Simulation summary

- freestanding HfO2 membrane with (111) faces and 8 cation layers, derived from the polar oIII polymorph (Pca2_1), polarization along c, 1 OH⁻ adsorbed on the positive surface and 1 H⁺ on the negative surface per 45 Å² cell: r²SCAN+rVV10 (remark: not checked against measurements) surface stress f_xx (x along the 7.11 Å cell edge, tensile > 0) 5.66 N/m, surface stress ⊥ 7.11 Å cell edge (+ tensile, − compressive) 3.09 N/m, abs. shear surface stress (along the 7.11 Å cell axis) 0.08 N/m